DFT results

1. O vacancy with added 2 H near the interface of SiO2 on Si(001) (model 2), 0.2 Å into the amorphous SiO2 from interface 1: HISS (remark: one site in one model; shallow levels aren't counted) equilibrium charge state for any Fermi level position in the Si gap 0.00 e
2. regular homopolar Si-Si bond near the Si4O5N2/Si(001) interface, 0.1 Å into the amorphous Si4O5N2 from interface 2: r2SCAN (remark: one site in one model; shallow levels aren't counted; a lower state of another sort isn't counted) equilibrium charge state for any Fermi level position in the Si gap 0.00 e
3. dangling bond on a Si atom back-bonded to three Si atoms, with F added, near the interface between HfSiO4 and Si(001), 0.7 Å into the Si from interface 1, the upper (001) face of Si against HfSiO4: HISS (remark: one site in one model; shallow levels aren't counted; a lower structure may be missing) equilibrium charge state for any Fermi level position in the Si gap 0.00 e